| Formula | Symmetry | Case | Theory | Result |
|---|---|---|---|---|
| GaGe₂Sb(114) | I-42d | - | r2SCAN+rVV10 | γ_surf 0.86 J/m^2 |
| PdTl(110) | P2₁3 | - | r2SCAN | γ_surf 0.63 J/m^2 |
| Ta₃CoB₄ | Pmmm | - | r2SCAN | formation enthalpy -0.73 eV/atom |
| BaCo2O4 | Cmc21 | - | HSE06 | magnetic moment per atom 0.00 Bohr magnetons per atom |
| germania (GeO₂) | P2₁/c | (201) surface | r2SCAN | γ_surf 1.28 J/m^2 |
| CuSn₂O₃ | I4/mmm | - | r2SCAN+rVV10 | magnetic moment per atom 0.00 Bohr magnetons per atom |
| spinel CuV₂S₄ | - | - | r2SCAN | mean atomic volume 17.1 Å3/atom |
| CaAlC₂ | P2₁/m | - | r2SCAN+rVV10 | mean atomic volume 13.7 Å3/atom |
| LiCd₂InTe₄(102) | I-42m | - | r2SCAN | γ_surf 0.31 J/m^2 |
| AlSiSe₃ | P-31m | - | HSE06 | calculated smallest valence-to-conduction band separation at the same k-point 2.98 eV |
| TiGa₂Sn₂ | P4/nmm | - | r2SCAN | formation enthalpy -0.17 eV/atom |
| ThCr2Ge2 | I4/mmm | double counting: fixed, bands: r2scan, kelvin: 600 | r2SCAN+DMFT at 600 K with a fixed double counting, paramagnetic | Eg (DMFT, paramagnetic) 0.0 eV; largest PM-state long-lived site magnetic moment along one axis calculated with DMFT 2.08 μ_B; maximum instantaneous local moment along a single axis (DMFT) 2.80 μ_B |